Computed values

tetragonal Ag<sub>6</sub>Ni (space group I4/mmm)
functional: HSE06
density of states N(E) averaged over approximately E<sub>F</sub> ± 0.2 eV: 0.269 states/eV per atom

tetragonal Sn<sub>2</sub>HgLu (space group P4/nmm)
functional: PBEsol
density of states N(E) averaged over approximately E<sub>F</sub> ± 0.2 eV: 0.440 states/eV per atom
Voigt–Reuss–Hill shear modulus: 28.38 GPa
Hill Young's modulus E<sub>H</sub>: 75.01 GPa
stiffness matrix element C11: 94.69 GPa
stiffness matrix element C12: 61.58 GPa
stiffness matrix element C13: 53.79 GPa

rhombohedral Au<sub>2</sub>BaSi (space group R3m)
functional: HISS
density of states N(E) averaged over approximately E<sub>F</sub> ± 0.2 eV: 0.391 states/eV per atom
average Fermi velocity: 6.476 10⁵ m/s

trigonal Ga<sub>2</sub>Mn<sub>2</sub>Si (space group P-3m1), (0001) in-plane biaxial strain of -3%
functional: MGGAC
density of states N(E) averaged over approximately E<sub>F</sub> ± 0.2 eV: 0.408 states/eV per atom
spin polarization near E<sub>F</sub>: -24.21 %
maximum atom-resolved spin moment: 2.407 μ_B